the reaction CHCHCH* → C2H2* + CH* on Al-terminated Ni2Al3(10-11) was studied in optB88-vdW//rev-vdW-DF2 (remark: not checked against measurements), where its reaction energy with each species adsorbed separately equals -0.72 eV.
CH3OH(ads) → CH2OH(ads) + H(ads) on Ru(10-15) at a CO precoverage of 8.9 nm⁻² (A = 1.35 nm²) was studied in RPBE//rev-vdW-DF2 (remark: not checked against measurements; the search may have missed a lower arrangement of the layer), where its reaction energy with each species adsorbed separately equals 0.69 eV.
Within rev-vdW-DF2//r2SCAN+rVV10, the etch step F(g) → F (on its neighbour Si), with none of the surface's bonds parted, though Ge-Si is stretched to 3.0 Å (the first reaction of F• near the Ge-Si back bond of (*Si)2(*SiF)GeF) on Si0.5Ge0.5(100)(2×1) with one F per dimer atom (near the site: one Si atom starts bonded to Si at 2.35, Ge at 2.39, Ge at 2.40, Ge at 2.40 Å, 1.22 nm² cell) (remark: not checked against measurements; its electronic state is in doubt; one random arrangement of the alloy) is found to have an energy change from the separated reactants to the product of -3.97 eV.
Within rev-vdW-DF2, MoO2I2(a) → MoO2I(a) + I(a) on the Si-terminated (110) face of Mo5Si3 (remark: this method puts whole depositions too far uphill) is found to have a reaction energy with each species adsorbed separately of -0.78 eV.
the reaction PtO(MeCp)* → Pt(MeCp)* + O* on Pt(111) was studied in RPBE//rev-vdW-DF2 (remark: this method puts whole depositions too far uphill; an adsorbate's ring lies on the surface, and has nearly left its metal), where its reaction energy with each species adsorbed separately equals -1.09 eV.
Within r2SCAN+rVV10//rev-vdW-DF2, the reaction Al(CH3CH(CH2)CH3)3* + RuCl4* → Al(CH3CH(CH2)CH3)3Cl* + RuCl3* on Al-terminated RuAl(100) (remark: this method puts whole depositions too far uphill; a bond is so stretched that an adsorbate may be little more than its pieces) is found to have a reaction energy with each species adsorbed separately of 0.11 eV.
The ligand transfer F* + BF2Cl → Cl* + BF3, which hands Cl to a top Li atom (originally bonded to 5 F) on LiF(100) (1.18 nm² cell) was studied in HSE06-D3(BJ)//r2SCAN+rVV10 (remark: not checked against measurements; the product has a lower form), where its net reaction energy including product desorption, relative to the separated reactants equals 1.18 eV and its desorption energy of the volatile product equals 1.00 eV.
Within rev-vdW-DF2, the reaction SiH2SiH2* → 2 SiH2* on Si-terminated HfSi(210) (axes b < c < a) (remark: not checked against measurements) is found to have a reaction energy with each species adsorbed separately of 0.24 eV.
Within r2SCAN+rVV10//rev-vdW-DF2, the reaction cyclo[CCH(O)CH2CH2CCHCH2CH2]* + O* → cyclo[CCH(O)CH2CH2CCHCHCH2]* + OH* on Rh(100) (remark: not checked against measurements) is found to have a reaction energy with each species adsorbed separately of -0.61 eV.
CH3CH(CH3)NC(CH2)NC(CH2)CH3(ads) → CH3C(CH2)NC(CH2)NC(CH3)CH3(ads) + H(ads) on Al/Cu-terminated η2-CuAl(001) in the b < c < a axis setting was studied in rev-vdW-DF2 (remark: not checked against measurements), where its reaction energy with each species adsorbed separately equals 0.53 eV.
Within optB88-vdW//rev-vdW-DF2, the reaction NH2* → NH* + H* on Al-terminated D023-ZrAl3(110) (remark: not checked against measurements) is found to have a reaction energy with each species adsorbed separately of 0.10 eV.
Within HSE06-D3(BJ)//r2SCAN+rVV10, the etch step (*O)3SiCl + HCl(g) + H2O(g) → (*O)2SiCl2 + *OH + H2O(g) (HCl breaking the Si-O back bond, with H2O as the proton's relay) on hydroxylated (101) face of α-cristobalite (SiO2) bearing 4.9 Q³ silanols per nm² (in-plane cell area of 1.63 nm²) (remark: not checked against measurements) is found to have an energy of the separated products relative to the separated reactants of 0.90 eV, a reaction energy from separated reactants to separated products at the most favorable site found of 0.11 eV and an E(adsorbed products) − E(separated reactants) of 0.56 eV.
Within RPBE//rev-vdW-DF2, the decomposition of SiBrI3* into SiBrI2* and I* over the Mo/Si-terminated (110) facet of MoSi2 in its tetragonal phase (remark: not checked against measurements) is found to have a reaction energy with each species adsorbed separately of -0.84 eV.
Within rev-vdW-DF2, the reaction cyclo[C(CH2CH)CHCHCHCH]* → cyclo[C(CH2C)CHCHCHCH]* + H* on Ir(100) (remark: not checked against measurements) is found to have a reaction energy with each species adsorbed separately of -0.14 eV.
Within r2SCAN+rVV10//rev-vdW-DF2, the reaction [CH3][N]1[Si]2[N]([CH3])[C]12[CH3]* → cyclo[C(CH3)(NCH3)N(CH3)Si]* on Ni/Si-terminated NiSi(010) (axes b < a < c) (remark: not checked against measurements; a bond is so stretched that an adsorbate may be little more than its pieces) is found to have a reaction energy with each species adsorbed separately of 0.12 eV.
Within r2SCAN+rVV10, the ligand transfer O* + NbCl5 → O-NbCl4* + Cl*, which hands Cl to a top Al atom (originally bonded to 3 O) on bare a-Al2O3 slab (cell area 1.11 nm²) (remark: not checked against measurements; one patch of a glass that a learned potential made) is found to have an energy change from the separated reactants to the product of -2.32 eV.
The reaction Si-C + HCl → Si-Cl + H-C of one molecule with one Si-C bond in H-free amorphous silicon oxycarbide with 9 at.% C (Si42C10O64 model) (for cleavage of one typical Si–C bond of length 1.89 Å, Si center bound to 2 O and 2 C, departing C bound to 4 Si, angles at C of 82°, 112° and 120° to the bond) was studied in rev-vdW-DF2 on r2SCAN+rVV10 geometries (remark: the same calculation in r2SCAN+rVV10 missed its lab check on reaction energies; the glass is a bond-switching model), where its reaction energy relative to the gas-phase molecule and the pristine glass (negative = exothermic) equals 1.10 eV.
Within HSE06-D3(BJ)//r2SCAN+rVV10 with a CCSD(T) cluster correction, the reaction GeH3(g) + H* → GeH4(g) (abstraction by a radical) at a surface Sn atom next to Ge on H-covered Ge(001)-2×1 (surface supercell of 2.56 nm²) (remark: not checked against measurements) is found to have an overall reaction energy, from separated reactants to separated products of -0.91 eV, a reaction energy to the adsorbed product state, referenced to the separated reactants, before desorption of -1.11 eV and a desorption energy of the gas-phase product of 0.20 eV.
Within RPBE//rev-vdW-DF2, the reaction Hf(MeCp)(NH3)* → Hf(MeCp)* + NH3* on Hf/N-terminated HfN(100) (remark: this method puts whole depositions too far uphill) is found to have a reaction energy with each species adsorbed separately of -0.59 eV.
The reaction Al-O + H2 → Al-H + H-O of one molecule with one Al-O bond in amorphous phase of Al2SiO5 (for one 1.87 Å bond chosen as representative, with 5 O around the Al under attack and 4 Al around the leaving O, at 84°, 123° and 138° to the bond) was studied in r2SCAN+rVV10 (remark: this method missed its lab check on reaction energies; a learned potential made the glass; other bonds change too; the search is unsure in glasses with a metal), where its reaction energy relative to the gas-phase molecule and the pristine glass (negative = exothermic) equals 2.21 eV.
The etch step (*O)2(*SiCl)SiCl + Cl(g) → (*O)(*SiCl)SiCl2 + *O• (Cl• breaking the Si-O back bond, from the Si side; O inserted in two of its back bonds) on (2×1)-reconstructed Si(100) carrying one Cl on every dimer atom (cell area 1.18 nm²) was studied in RPBE//r2SCAN+rVV10 (remark: not checked against measurements; other bonds change too; without the halogen atom's spin-orbit coupling), where its energy change from the separated reactants to the product equals -1.35 eV.
Within r2SCAN+rVV10//rev-vdW-DF2, Al(CH3)F2(a) → Al(CH3)F(a) + F(a) on the Al-terminated (100) face of NiAl (remark: this method puts whole depositions too far uphill) is found to have a reaction energy with each species adsorbed separately of 0.20 eV.
Within rev-vdW-DF2, SiICH2CHCH2* dissociation to SiCH2CHCH2* + I* on the CoSi2(110) surface exposing both Co and Si (remark: not checked against measurements; the surface itself rearranges) is found to have a reaction energy with each species adsorbed separately of -0.11 eV.
Within HSE06-D3(BJ)//r2SCAN+rVV10, the reaction C2H5* → H* + C2H4(g) (β-hydride elimination; the group's β H atom goes to a surface As atom that is bonded to its site) at two atoms of one trimer (As-C2H5 and bare As) on otherwise clean InAs(111)B-2×2 (surface supercell of 1.92 nm²) (remark: not checked against measurements; other bonds change too; the surface rearranged as it relaxed) is found to have a ΔE_rxn (separated products) of 1.21 eV, an energy change of reaction up to the adsorbed products of 0.91 eV and a desorption energy of the gas-phase product of 0.30 eV.
Within RPBE//r2SCAN+rVV10, the ligand transfer O* + COF2 → O-COF* + F*, which hands F to a top Y atom (originally bonded to 5 O) on bare bixbyite Y2O3(111) (1.94 nm² cell) (remark: not checked against measurements; a halogen has also taken the site of a surface O; the ligand ends on another atom) is found to have a reaction energy from the separated reactants to the product, at the best site found of -3.23 eV.
Within rev-vdW-DF2 on r2SCAN+rVV10 geometries, the reaction Zr-O + H2 → Zr-H + H-O of one molecule with one Zr-O bond in amorphous phase of Zr2Al2O7 (lowest among the bonds of this kind examined) (remark: the same calculation in r2SCAN+rVV10 missed its lab check on reaction energies; a learned potential made the glass; the search is unsure in glasses with a metal; the attacked bond doesn't fully break) is found to have a reaction energy relative to the gas-phase molecule and the pristine glass (negative = exothermic) of 0.62 eV.
The reaction GeH3* → GeH2* + H* (decomposition of an adsorbed fragment; the group's H moves to a surface Ge atom that is two bonds from its site, and its Ge atom bonds to a surface Ge atom that is two bonds from its site) at the two atoms of one dimer (Ge-GeH3 and Ge-H) on otherwise clean Ge(001)-2×1 with its in-plane lattice constant strained by +1.5% (surface supercell of 2.64 nm²) was studied in r2SCAN+rVV10 (remark: not checked against measurements; a state with two lone dangling bonds may have a lower, spin-polarized form), where its energy of the products relative to the reactants equals -0.08 eV.
The reaction N-H* + N-ZnEt* → (N)2Zn* + C2H6 (later ligand exchange; following N-H* + ZnEt2 → N-ZnEt* + C2H6; the grafted Zn is bonded to one N and one NH2 of the surface) on β-Si3N4(0001) surface with 6.0 NH2/nm² and 6.0 NH/nm² (simulation cell of area 1.50 nm²) was studied in rev-vdW-DF2//r2SCAN+rVV10 (remark: not checked against measurements; may be largely strain), where its reaction energy to the separated products equals 0.57 eV, its E_adsorbed products − E_reactants, before desorption equals 0.42 eV and its E_des of the gas-phase product equals 0.16 eV.
Within RPBE//rev-vdW-DF2, the reaction Ti(CH3)Cl* → Ti(CH3)* + Cl* on Si/Ti-terminated C54-TiSi2(131) (axes a < b < c) (remark: this method puts whole depositions too far uphill) is found to have a reaction energy with each species adsorbed separately of 0.96 eV.
Within optB88-vdW//rev-vdW-DF2, the reaction cyclo[CCCHCHCHCH]* → cyclo[CCCCHCHCH]* + H* on Si-terminated tetragonal WSi2(112) precovered with 14.5 Si per nm² (A = 1.24 nm²) (remark: not checked against measurements; the surface itself rearranges; an adsorbed state may be short-lived; the layer rearranges into a lower form than its reference; the search may have missed a lower arrangement of the layer) is found to have a reaction energy with each species adsorbed separately of 0.33 eV.
SiH2I2* → SiH2I* + I* on Si-terminated TaSi2(10-12) with 11.8 Si/nm² preadsorbed (A = 1.53 nm²) was studied in rev-vdW-DF2 (remark: not checked against measurements), where its reaction energy with each species adsorbed separately equals -1.20 eV.
the SiH3CH3* → SiH2CH3* + H* step on Si-terminated NiSi2(111) at a CH2CHCH2 precoverage of 5.2 nm⁻² (A = 1.15 nm²) was studied in r2SCAN+rVV10//rev-vdW-DF2 (remark: not checked against measurements; the surface itself rearranges; the layer has a lower arrangement that the search missed; the search may have missed a lower arrangement of the layer), where its reaction energy with each species adsorbed separately equals -0.73 eV.